PBE run on NbTaLi2O6 (space group R3), +3.6% biaxial strain in (0001), no Poisson relaxation finished: E_strained − E_unstrained = 18.09 meV/atom, average of the two in-plane principal stresses (tension taken as positive) = 6.915 GPa
PBEsol run on TiSiC2 (space group P3m1), -2% uniaxial deformation along [0001] finished: computed energy band gap = 1.15 eV
LDA run on HfSSe, nanosheet (remark: without LO-TO splitting) finished: maximum zone-center phonon frequency (no LO-TO splitting) = 313 1/cm
LDA run on Y2Ni8GaAl (space group Cmmm), +0.5% biaxial strain in the (010) plane finished: D(E) averaged from about 0.4 eV below to about 0.4 eV above EF = 0.658 states/eV per atom
PBE run on Sr2TiRuO6 (space group I4/m) finished: degree of spin polarisation around EF = -79.63 %
HSE06 run on ordered Sn0.5Ge0.5C7 (space group P-4m2), +1% (001) biaxial strain finished: computed minimum vertical band gap = 2.754 eV
r2SCAN+D3(BJ) run on SnSSe, nanosheet, +6% in-plane biaxial strain (remark: doubtful) finished: ionization energy = 6.82 eV
PBE run on ordered GaAs0.5Sb0.5 (space group R3m), at the lattice parameters of In2AsSb finished: elastic constant C44 = 20.99 GPa, isotropic Poisson ratio (VRH) = 0.018, longitudinal sound speed in the polycrystalline material = 3.239 km s⁻¹, polycrystalline shear wave velocity = 2.269 km s⁻¹, Debye temperature (elastic) = 228.6 K
PBE run on Ni3Pt2Fe5 (space group P2/m), at 4 GPa finished: computed energy band gap = 0.00 eV
PBEsol+D3 run on InGa3Se4 (space group P3m1) finished: formation energy = -0.54 eV per atom
PBEsol run on 8H-zinc monosulfide, -2% (0001) biaxial strain finished: CBM effective mass = 0.17 m_0; vs experiment: unstrained ZnS (phase not stated): electron mass 0.28 m_e (300 K)
PBEsol run on Hf3Si3N8 (space group R3), on the lattice of Hf3Ge3N8 (remark: without LO-TO splitting) finished: maximum zone-center phonon frequency (no LO-TO splitting) = 832 1/cm